## Ta4GeC3 (P-43m)
DFT-LDA results
lowest optical phonon at the zone centre (negative if imaginary): 96.46 cm⁻¹

## L10 FeNi
DFT (PBE) results
lowest optical phonon at the zone centre (negative if imaginary): 204.1 cm⁻¹

## Cd3Na2Se4 (P-43m)
PET-OMat-S (machine-learned potential) results
lowest optical phonon at the zone centre (negative if imaginary): 43.82 cm⁻¹

## ordered Ta0.375Nb0.625 (Pmmm)
MACE-MPA-0 (machine-learned potential) results
lowest optical phonon at the zone centre (negative if imaginary): 62.74 cm⁻¹

## TiCrHfN3 (P3m1)
MACE-MPA-0 (machine-learned potential) results
remark: not the ground state
lowest optical phonon at the zone centre (negative if imaginary): 96.16 cm⁻¹

## ordered Si0.5Ge0.5 (P-3m1)
Tersoff (force field) results
lowest optical phonon at the zone centre (negative if imaginary): 84.63 cm⁻¹

## Sn2Y (Fd-3m)
r2SCAN meta-GGA results
lowest optical phonon at the zone centre (negative if imaginary): -52.00 cm⁻¹

## fluorite-type nickel disilicide
DFT (PBE) results
lowest optical phonon at the zone centre (negative if imaginary): 303.4 cm⁻¹